1. InB6N7 in Fmm2: GFN1-xTB (tight binding) (remark: doubtful) orientationally averaged effective hole mass (harmonic average) 1.873 m_0